DFT results

Formula; Symmetry; Case; Functional; r²SCAN ΔE_ads(S) [eV]
Ag37Bi2; P-3; (0001) surface, slab: large; r²SCAN; 0.46
Lu2Se3; R-3c; (01-12) surface; r²SCAN; 0.45